DFT results

At the DFT (PBEsol) level, a bismuth substitutional on silicon (site 3 of 5) in ordered Si0.5Sn0.5 [Cm] (1 in 15) shows a density of states within about 0.4 eV of the Fermi energy of 0.197 states/eV per atom.
At the r2SCAN+SOC level, a molybdenum substitutional on niobium in ordered Ta0.8Nb0.2N [P-6m2] (1 in 4) shows a density of states within about 0.4 eV of the Fermi energy of 0.067 states/eV per atom.
At the DFT-LDA level, a cadmium substitutional on tin (5-fold site) in NaSn5 [P-421m] (10% Cd) shows a density of states within about 0.4 eV of the Fermi energy of 0.452 states/eV per atom.
According to LAK, V2NbN3 [P-6m2] has a density of states within about 0.4 eV of the Fermi energy of 0.142 states/eV per atom.
At the DFT-LDA level, a cobalt substitutional on ruthenium (site 3 of 3) in MoRu5 [P-6m2] (20% Co) shows a density of states within about 0.4 eV of the Fermi energy of 0.994 states/eV per atom, a spin polarization near E_F of -0.84 % and a total spin moment m_s of the cell of 1.191 μ_B.
At the DFT (PBEsol) level, TiVCo2Si2 [P21/m] shows a density of states within about 0.4 eV of the Fermi energy of 0.802 states/eV per atom.
At the GFN1-xTB (tight binding) level, an antimony substitutional on tin in SnSi3C2Ge2 [P3m1] (1 in 4) shows a density of states within about 0.4 eV of the Fermi energy of 0.162 states/eV per atom.
According to DFT (PBE), VW2NbS8 [P3m1] has a density of states within about 0.4 eV of the Fermi energy of 0.297 states/eV per atom, a spin polarization near E_F of -14.35 % and a maximum local spin moment of 0.822 μ_B.
According to PBE+D3(BJ), an antimony substitutional on tin (site 3 of 5) in ordered Sn0.5Ge0.4Si0.1 [Cm] (1 in 15) has a density of states within about 0.4 eV of the Fermi energy of 0.147 states/eV per atom.
At the r2SCAN meta-GGA level, ordered Sn0.375Si0.625 [R3m] (under +1.6% of biaxial strain in the (0001) plane) shows a density of states within about 0.4 eV of the Fermi energy of 0.041 states/eV per atom.
At the DFT (PBEsol) level, SrPtGe3 [I4mm] shows a density of states within about 0.4 eV of the Fermi energy of 0.321 states/eV per atom.
At the r2SCAN meta-GGA level, Co3Ni4Cu3 [P3m1] shows a density of states within about 0.4 eV of the Fermi energy of 0.785 states/eV per atom, a spin polarization near E_F of -60.02 % and a maximum local spin moment of 2.002 μ_B.
At the DFT-LDA level, an aluminum substitutional on tin in Ti6BSn2 [P-62m] (1 in 6) shows a density of states within about 0.4 eV of the Fermi energy of 0.900 states/eV per atom.
According to AM05, a neutral tellurium-site vacancy (next to 1 Ga and 3 Li) in LiGaTe2 (lithium gallium telluride) [R3m] (28-atom cell) has a density of states within about 0.4 eV of the Fermi energy of 0.055 states/eV per atom.
According to DFT (PBEsol), a neutral gold-site vacancy in AuCu3 [P-6m2] (36-atom cell) has a density of states within about 0.4 eV of the Fermi energy of 0.314 states/eV per atom.
At the r2SCAN meta-GGA level, P substituting for Si (next to 2 C) in GeSi3C3Sn [Cm] (16.7% P) shows a density of states within about 0.4 eV of the Fermi energy of 0.133 states/eV per atom.
At the DFT (PBEsol) level, a neutral S-on-Mo antisite in MoReS2Te2 [Imm2] (24-atom cell) shows a density of states within about 0.4 eV of the Fermi energy of 0.401 states/eV per atom.
According to rev-vdW-DF2, a lead substitutional on niobium (next to 3 C and 3 N) in TaNb2CN2 [P3m1] (1 in 8) has a density of states within about 0.4 eV of the Fermi energy of 0.376 states/eV per atom.
According to DFT (PBEsol), Si6GeCSn4 [C2] has a density of states within about 0.4 eV of the Fermi energy of 0.112 states/eV per atom and an E_mix (ref. Si3GeSn2 and Si3CSn2, both Imm2) of -27.27 meV atom⁻¹.
At the DFT-LDA level, a neutral silicon-site vacancy in TaSiAs [P4/nmm] (24-atom cell) shows a density of states within about 0.4 eV of the Fermi energy of 0.316 states/eV per atom.
According to PW91, a neutral zirconium-site vacancy in ZrTiNbN3 [Imm2] (30-atom cell) has a density of states within about 0.4 eV of the Fermi energy of 0.365 states/eV per atom.
At the r2SCAN meta-GGA level, a phosphorus substitutional on selenium (site 1 of 2) in alpha-gold monoselenide (1 in 12) shows a density of states within about 0.4 eV of the Fermi energy of 0.197 states/eV per atom.
According to r2SCAN meta-GGA, Mg3Au [P63/mmc] (under -0.8% of biaxial strain in the (0001) plane) has a density of states within about 0.4 eV of the Fermi energy of 0.284 states/eV per atom.
According to DFT (PBEsol), a lead substitutional on indium (next to 1 As and 3 Sb) in In3AsSb2 [P3m1] (1 in 12) has a density of states within about 0.4 eV of the Fermi energy of 0.127 states/eV per atom.